At the r2SCAN+rVV10 level, BeMnGeTe$_4$ (I$\bar{4}$, #82) shows a volume of 29.1 Å³ per atom.